Calculated properties

Formula	Space group	Theory	Result
Ca3Au7Si4	C2/m	r²SCAN	absorptive part ε_2 of the interband dielectric function averaged from 800 to 2500 nm 28
Mg14InBi	P-6m2	r²SCAN	In 5s partial density of states at the Fermi level per eV per In atom 0.078; In 5p partial density of states at the Fermi level per eV per In atom 0.49; Bi 6s partial density of states at the Fermi level per eV per Bi atom 0.011; Bi 6p partial density of states at the Fermi level per eV per Bi atom 0.28
Rh3CuIn4	I4/mmm	r²SCAN	minimum rhodium–indium bond distance d_min 2.74 angstrom; minimum copper–indium bond distance d_min 2.79 angstrom
ThCl4	I41/a	HSE06	calculated bandgap 5.40 eV